First-principles data

reactant complex of the gas-phase protolysis Ta((CH3)3CN)(N(CH3)2)3 + (CH3)2NNH2 → Ta(CH3N(CH3)NH)((CH3)3CN)(N(CH3)2)2 + HN(CH3)2, singlet / ωB97X-D3(BJ) / relative entropy at 298 K and 1 bar (vs. separated reactants): -199.5 J/(mol K) / overall charge on the first reactant's atoms by Hirshfeld (stockholder) partitioning: -0.19 e
product complex of the gas-phase ligand exchange Rh(acac)(cod) + AlH(CH3)2 → RhH(cod) + Al(acac)(CH3)2, singlet; acac: acetylacetonate, cod: 1,5-cyclooctadiene / ωB97X-D3(BJ) / relative entropy at 298 K and 1 bar (vs. separated reactants): -196.1 J/(mol K) / bond length d_Rh–Al of the additional bond between the two reacting species: 2.39 angstrom / Mayer bond order of the additional Rh–Al bond between the two reactants: 0.55 / bond length d_Rh–C of the additional bond between the two reacting species: 2.10 angstrom / Mayer bond order of the additional Rh–C bond between the two reactants: 0.74 / overall charge on the first reactant's atoms by Hirshfeld (stockholder) partitioning: 0.10 e
the reactant complex of the gas-phase insertion IrH(CO)4 + SiF2 → Ir(SiHF2)(CO)4, singlet / ωB97X-D3(BJ) / relative entropy at 298 K and 1 bar (vs. separated reactants): -154.0 J/(mol K) / overall charge on the first reactant's atoms by Hirshfeld (stockholder) partitioning: 0.23 e
reactant-side complex (gas-phase protolysis, GeCl3OH + H2O → GeCl2(OH)2 + HCl), singlet / ωB97X-D3(BJ) / relative entropy at 298 K and 1 bar (vs. separated reactants): -131.6 J/(mol K) / overall charge on the first reactant's atoms by Hirshfeld (stockholder) partitioning: -0.09 e
reactant complex of the gas-phase reaction MoH2Cp2 + Si(OOH)(OSiH3)3 → MoH(OOSi(OSiH3)3)Cp2 + H2, singlet; second reactant: a molecular model of a hydroperoxide; surface modeled: silica / ωB97X-D3(BJ) / relative entropy at 298 K and 1 bar (vs. separated reactants): -193.4 J/(mol K) / overall charge on the first reactant's atoms by Hirshfeld (stockholder) partitioning: 0.15 e
precursor complex for gas-phase protolysis, Sc(N(CH3)2)3 + N2H4 → Sc(N(CH3)2)2(NH2NH) + HN(CH3)2, singlet / ωB97X-D3(BJ) / relative entropy at 298 K and 1 bar (vs. separated reactants): -154.6 J/(mol K) / overall charge on the first reactant's atoms by Hirshfeld (stockholder) partitioning: -0.24 e
the reactant complex of the gas-phase ligand exchange RhHF5 + AlH3 → RhH2F4 + AlH2F, quartet / ωB97X-D3(BJ) (remark: a species has a lower, rearranged form) / relative entropy at 298 K and 1 bar (vs. separated reactants): -149.8 J/(mol K)
the product complex of the gas-phase ligand exchange WH2(O)F2 + BH3 → WH3(O)F + BH2F, singlet / ωB97X-D3(BJ) (ωB97X-V for some structures) / relative entropy at 298 K and 1 bar (vs. separated reactants): -150.1 J/(mol K)
reactant complex of the gas-phase protolysis Rh(C2H4)2Cp + CH3C(O)OH → Rh(CH3C(O)O)(C2H4)2 + CpH, singlet / ωB97X-D3(BJ) / relative entropy at 298 K and 1 bar (vs. separated reactants): -171.9 J/(mol K) / overall charge on the first reactant's atoms by Hirshfeld (stockholder) partitioning: 0.05 e
initial complex of SiH2ClCH3 with AlH3 on the gas-phase ligand-exchange pathway to SiH3Cl + AlH2(CH3), singlet / ωB97X-D3(BJ) / relative entropy at 298 K and 1 bar (vs. separated reactants): -129.3 J/(mol K) / bond length d_Cl–Al of the additional bond between the two reacting species: 2.50 angstrom / Mayer bond order of the additional Cl–Al bond between the two reactants: 0.36 / overall charge on the first reactant's atoms by Hirshfeld (stockholder) partitioning: 0.24 e
the product complex of the gas-phase ligand exchange Co(tmeda)Cl2 + Al(C2H5)3 → Co(tmeda)(C2H5)Cl + Al(C2H5)2Cl, quartet; tmeda: tetramethylethylenediamine / ωB97X-D3(BJ) / relative entropy at 298 K and 1 bar (vs. separated reactants): -198.2 J/(mol K) / bond length d_Cl–Al of the additional bond between the two reacting species: 2.31 angstrom / Mayer bond order of the additional Cl–Al bond between the two reactants: 0.58 / overall charge on the first reactant's atoms by Hirshfeld (stockholder) partitioning: 0.31 e / sum of atomic spin populations over the first reactant: 2.83